First-principles data

When ordered Hf0.75Ti0.25Se2 [P-4m2] is calculated with MACE-MPA-0+D3(BJ) (machine-learned potential), the energy of formation is -0.98 eV per atom.
When In2AlSb3 [P-3m1] is calculated with vdW-DF-C09 (remark: doubtful: it includes the strain energy of another functional's geometry), the energy of formation is 0.00 eV per atom.
We ran MACE-MPA-0 (machine-learned potential) on InAl5N5Sb [P3m1] and found that its energy of formation is -0.88 eV per atom.
When LaPdIn2 [Cmmm] is calculated with GGA-PBEsol, the energy of formation is -0.63 eV per atom.
When InCuO [Cmme] is calculated with BLYP, the energy of formation is -0.62 eV per atom.
We ran GGA-PBEsol on MgTiO3 [Pm-3m] and found that its energy of formation is -2.63 eV per atom. In experiments on MgTiO3 (geikelite, R-3), the formation enthalpy is -1572.8 kJ/mol (298.15 K).
We ran GGA-PBEsol on Ge4P2BrI [Cm] and found that its energy of formation is -0.09 eV per atom.
When Sn2SbAuSe5 [P3m1] is calculated with PET-OMAD-S (machine-learned potential), the energy of formation is -0.23 eV per atom.
When Bi3Ta2N3O4 [I-4m2] is calculated with PW91 (remark: doubtful: it includes the strain energy of another functional's geometry), the energy of formation is -0.95 eV per atom.
We ran GGA-PBE on Ti4CoAl7 [Imm2] and found that its energy of formation is -0.41 eV per atom.
When 2H-SiC [P63mc] (started as wurtzite) is calculated with GGA-PBE, the energy of formation is -0.24 eV per atom. When SiC (cubic, beta, F-43m) is measured, the formation enthalpy is -65.3 kJ/mol (298.15 K).
We ran rev-vdW-DF2 on Li2AgCd [F-43m] and found that its energy of formation is -0.23 eV per atom.